Task: estimate the transition-state theory on RPBE//r2SCAN+rVV10 result for the reaction O-H* + ZrCl4 → O-ZrCl3* + HCl (first ligand exchange) on hydroxylated monoclinic HfO2(001), with 7.6 bridging OH per nm² (A_cell = 1.06 nm²) (remark: r2SCAN+rVV10 missed its lab check on barriers; a higher saddle may lie on the way; a lower path may exist; the products lie above the transition state).
Answer: log10 of the rate constant (s⁻¹) for reaction from the adsorbed state at 100 °C -0.1, log10 of the rate constant (s⁻¹) for reaction from the adsorbed state at 200 °C 2.7, log10 of the rate constant (s⁻¹) for reaction from the adsorbed state at 300 °C 4.5 and log10 of the rate constant (s⁻¹) for reaction from the adsorbed state at 400 °C 5.8

Task: estimate the HSE06 ΔSCF on r2SCAN+rVV10 geometries result for a Pt atom (bonded to 8 C) of intact adsorbed Pt(MeCp)Me3 on bare alpha-Al₂O₃ (0001) (adsorption density 0.73 nm⁻²) (remark: its lab check passed, but had no case like this; its calibration, in a metal, may not carry over; less sure for a transition metal in a compound).
Answer: Pt 4f7/2 BE (vs. E_vac of the adsorbate-free surface, one-point calibration to experiment) 79.15 eV